## Ge3SiC4 (Pm), neutral carbon monovacancy (site 1 of 4), 32-atom cell, μi = μi(pure element)
hybrid DFT (HSE06) results
remark: doubtful: it includes the strain energy of another functional's geometry
defect formation energy: -0.95 eV

## dimagnesium tricarbide (Mg2C3) (Pnnm), substitutional rhenium impurity at the magnesium site, 1-in-16 replacement
AM05 results
remark: doubtful
net spin moment of the cell: 0.479 μB
largest spin moment on one atom: 0.228 μB